Computed values

Cu<sub>2</sub>ZnSnS<sub>4</sub> in P-42c | r²SCAN | energy relative to the I-4 phase 0.99 meV per atom